First-principles data

formula, symmetry, lab value, theory, formation energy [eV per atom]
Mg₃TiO₈B₂, Pmc2₁, -, r2SCAN+rVV10, -3.02
Zn₂Si₂SbAs₃, C2, -, r2SCAN+rVV10, -0.18
rhombohedral AlLaO₃, R-3c, "formation enthalpy -1801.6 kJ/mol (perovskite, 298 K)", r2SCAN, -3.63
CuInTeS, Cc, -, r2SCAN+rVV10, -0.46
Ga₈As₇N, F-43m, -, HSE06, -0.32
Hf4CN3, R-3m, -, r2SCAN, -1.72
Sc₅CO₅, C2/m, -, r2SCAN, -3.09
Al₅Ca, P6/mmm, -, r2SCAN+rVV10, -0.14
Bi3HfGe6O18, P1, -, r2SCAN, -1.79
Pb₂GaCo₃, P6/mmm, -, r2SCAN, 0.26
Pd₄Ca₃P₄, Pmmm, -, r2SCAN, -1.06
Zr₅Sb₄, P6₃/mcm, -, r2SCAN, -0.77
Pt₇TiSr₂P₃, I-4m2, -, r2SCAN, -1.01
Ni₅Co₅Fe₂, P4/mmm, -, r2SCAN, -0.04
ZnHf₃N, Cmcm, -, r2SCAN+rVV10, -1.02
RuCoNb, P6₃/mmc, -, r2SCAN, -0.17
SnPd₇Sb₂, P2₁/m, -, r2SCAN, -0.42
KSbTe₂, R-3m, -, r2SCAN+rVV10, -0.61
Ga₂Au₅, C2/c, -, r2SCAN, -0.10
Ag₃₂CrSc₃₁, Im-3m, -, PBEsol, -0.28
NaInO2, R-3m, -, r2SCAN, -1.88
MoTe, P6₃/m, -, r2SCAN+rVV10, -0.24
RhAcSr, Pmmn, -, r2SCAN, -0.48
SnTi₂Sc, Cmcm, -, r2SCAN, -0.44